Calculations on Ag3VSe2S2 (space group Cmm2) with r2SCAN+rVV10 yield an E_above_hull of 102 meV atom⁻¹, an energy of cohesion of 3.63 eV/atom and a crystallographic density Dx of 4.60 g/cm³.

With r²SCAN, we obtain for the europium manganese aluminum sulfide Eu3MnAlS7 (space group P6_3, no. 173) a PDOS(EF) of europium 5d orbitals per eV per atom of Eu of 0.078, a PDOS(EF) of europium 4f orbitals per eV per atom of Eu of 3.09, a PDOS(EF) of manganese 3d orbitals per eV per atom of Mn of 0.43, a PDOS(EF) of aluminum 3p orbitals per eV per atom of Al of 0.012 and a PDOS(EF) of sulfur 3p orbitals per eV per atom of S of 0.27.